B2GP-PLYP-D3(BJ)//ωB97X-D3(BJ) gives the gas-phase ion-pair formation e⁻ + SiH(OSiH3) → SiH⁺ + SiH3O⁻ + e⁻ (remark: not checked against measurements) a thermochemical threshold at 0 K of 9.98 eV.

r2SCAN-D4//ωB97X-D3(BJ) gives the gas-phase ion-pair formation e⁻ + ZnMe2(OMe2) → ZnMe(OMe2)⁺ + CH3⁻ + e⁻ (remark: not checked against measurements) a thermochemical threshold at 0 K of 8.37 eV.

B2GP-PLYP-D3(BJ)//ωB97X-D3(BJ) predicts that the ionizing collision of an electron with a free TeH molecule yielding Te + H⁺ + 2e (remark: not checked against measurements) has a thermochemical threshold at 0 K of 16.22 eV.

CCSD(T)//ωB97X-D3(BJ) gives the gas-phase dissociative ionization e⁻ + nBuOH → CH3CH2CH2CHOH⁺ + H + 2 e⁻ (parent molecule: 1-butanol) a thermochemical threshold at 0 K of 10.50 eV.

r2SCAN-D4//ωB97X-D3(BJ) gives the gas-phase dissociative ionization e⁻ + SiEt(NMe2)3 → SiEt(NMe2)2⁺ + NMe2 + 2 e⁻ (remark: not checked against measurements) a thermochemical threshold at 0 K of 8.96 eV.

PBE0-D3(BJ)//ωB97X-D3(BJ) predicts that the gas-phase ion-pair formation e⁻ + C6H5Cl → C6H4Cl⁺ (SMILES Clc1[c]cccc1) + H⁻ + e⁻ (parent molecule: chlorobenzene) (remark: not checked against measurements) has a thermochemical threshold at 0 K of 12.84 eV.

CCSD(T)//ωB97X-D3(BJ) predicts that the gas-phase reaction e + AuCl(CO) → Au(CO) + Cl⁺ + 2e (remark: not checked against measurements) has a thermochemical threshold at 0 K of 17.50 eV.

r2SCAN-D4//ωB97X-D3(BJ) predicts that the gas-phase dissociative electron attachment e⁻ + TiCl3(NEtMe) → TiCl2(NEtMe)⁻ + Cl (remark: not checked against measurements) has a thermochemical threshold at 0 K of 3.33 eV.

B2GP-PLYP-D3(BJ)//ωB97X-D3(BJ) gives the gas-phase dissociative electron attachment e⁻ + Zr(MeCp)(OMe) → Zr(MeCp)⁻ + OCH3 (remark: not checked against measurements) a thermochemical threshold at 0 K of 4.73 eV.

CCSD(T)//ωB97X-D3(BJ) gives electron-attachment-induced OH loss from gas-phase IrCl2(OH) giving IrCl2⁻ (remark: not checked against measurements; a ground state's spin is unsure) a thermochemical threshold at 0 K of -0.46 eV.

ωB97M-V//ωB97X-D3(BJ) predicts that the gas-phase dissociative electron attachment e⁻ + Mo(PhEt)(CO)3 → Mo(CO)3⁻ + PhEt (PhEt: ethylbenzene) (remark: not checked against measurements) has a thermochemical threshold at 0 K of 1.72 eV.

r2SCAN-D4//ωB97X-D3(BJ) predicts that the gas-phase dissociative electron attachment e⁻ + HfCpMe3 → HfMe3 + Cp⁻ (remark: not checked against measurements) has a thermochemical threshold at 0 K of 2.79 eV.

CCSD(T)//ωB97X-D3(BJ) predicts that the gas-phase electron-impact dissociative ionization e + BCl(OH) → B(OH)⁺ + Cl + 2e (remark: not checked against measurements) has a thermochemical threshold at 0 K of 12.76 eV.

B2GP-PLYP-D3(BJ)//ωB97X-D3(BJ) gives electron-attachment-induced NCO loss from gas-phase SnCl3(NCO) giving SnCl3⁻ (remark: not checked against measurements) a thermochemical threshold at 0 K of -0.54 eV.

r2SCAN-D4//ωB97X-D3(BJ) gives S⁻ production by DEA to gas-phase VS2 with VS as the neutral fragment (remark: not checked against measurements) a thermochemical threshold at 0 K of 2.16 eV.

PBE0-D3(BJ)//ωB97X-D3(BJ) predicts that the Br-loss channel forming RuOBr2⁻ in DEA to gaseous RuOBr3 (remark: not checked against measurements) has a thermochemical threshold at 0 K of -0.98 eV.

B2GP-PLYP-D3(BJ)//ωB97X-D3(BJ) predicts that the gas-phase dissociative ionization e⁻ + Mo(iPrCp)2 → Mo(iPrCp) + iPrCp⁺ (rearranged) + 2 e⁻ (remark: not checked against measurements) has a thermochemical threshold at 0 K of 12.85 eV.

B2GP-PLYP-D3(BJ)//ωB97X-D3(BJ) gives the gas-phase dissociative electron attachment e⁻ + GeI → Ge + I⁻ (remark: not checked against measurements; an atom's spin-orbit lowering may be too small) a thermochemical threshold at 0 K of 0.00 eV.

PBE0-D3(BJ)//ωB97X-D3(BJ) gives the H-loss channel forming NiH⁻ in DEA to gaseous NiH2 (remark: not checked against measurements; a ground state's spin is unsure) a thermochemical threshold at 0 K of 1.49 eV.

B2GP-PLYP-D3(BJ)//ωB97X-D3(BJ) predicts that the gas-phase dissociative electron attachment e⁻ + BBr3(SMe2) → BBr2(SMe2)⁻ (as loosely held pieces) + Br (remark: not checked against measurements; a ground state's spin is unsure) has a thermochemical threshold at 0 K of 3.25 eV.

CCSD(T)//ωB97X-D3(BJ) gives the Br-loss channel forming SiI3⁻ in DEA to gaseous SiBrI3 (remark: not checked against measurements) a thermochemical threshold at 0 K of 0.28 eV.

PBE0-D3(BJ)//ωB97X-D3(BJ) predicts that the gas-phase dissociative ionization e⁻ + NHEt → CH2=NH⁺ + CH3 + 2 e⁻ (parent molecule: ethylaminyl radical) (remark: not checked against measurements) has a thermochemical threshold at 0 K of 10.76 eV.

PBE0-D3(BJ)//ωB97X-D3(BJ) predicts that the electron-induced cleavage of a free B(CF3)2 molecule into neutral B(CF3), the CF3⁺ fragment ion and 2 outgoing electrons (remark: not checked against measurements) has a thermochemical threshold at 0 K of 12.54 eV.

B2GP-PLYP-D3(BJ)//ωB97X-D3(BJ) gives the electron-impact fragmentation of CCl2I gas into the cation CCl2⁺ and the atomic anion I⁻ (remark: not checked against measurements) a thermochemical threshold at 0 K of 7.81 eV.